Computed values

tetragonal ordered In2.5Ga0.5S4 (space group I-4, #82), 6 GPa | hybrid DFT (HSE06) | atomic volume 19.7 Å³ per atom
monoclinic BaGeAs2O8 (space group C2/m, #12), -3% biaxial (001) strain at constant perpendicular cell length | DFT (r2SCAN) | total energy per atom referenced to zero strain 18.72 meV atom⁻¹ | mean in-plane stress (negative in compression) -7.587 GPa
tetragonal Cd2RbCsP2 (space group P4mm, #99), biaxial ε∥ = -1.6%, (001) plane | hybrid DFT (HSE06) | atomic volume 28.9 Å³ per atom
FrNa2AsTe4 (space group I-42m) | r²SCAN+D3(BJ) | mh* (harmonic average over directions) 1.109 m0
CsRbK2I4 (space group P2/m) | r²SCAN+rVV10 | calculated bandgap 4.41 eV
hexagonal Al2GaP3 (space group P6_3mc, #186) | DFT (r2SCAN) | lowest zone-centre optic mode frequency (negative when imaginary) 53.58 cm^-1 | average lattice thermal conductivity at 300 K 52.59 W/(m K) | basal-plane (⊥ c) lattice thermal conductivity at T = 300 K 60.95 W/(m K) | lattice thermal conductivity parallel to c (300 K) 35.85 W/(m K) | average κL at 300 K (isotopically pure) 53.65 W/(m K)
hexagonal RuIrGe (space group P-62m, #189) | DFT (PBEsol) (remark: doubtful: the cell is unstable against strain in DFT) | elastic stiffness constant C11 174.6 GPa | elastic stiffness constant C12 446.9 GPa | elastic stiffness constant C13 184.8 GPa | elastic stiffness constant C33 342.7 GPa | elastic stiffness constant C44 80.65 GPa
CaY2SnO6 (space group R3), +1.5% biaxial strain in the (10-10) plane | DFT (PBEsol) | lowest zone-centre optic mode frequency (negative when imaginary) 143.5 cm^-1